Fe2VS4 [Pc]
functional: r²SCAN+rVV10
spin polarisation of a current along its best direction: 0.0 %
largest altermagnetic splitting: 0.00 eV
mean altermagnetic splitting: 0.000 eV
lead of the best altermagnetic order over the best other: -21.6 meV per magnetic atom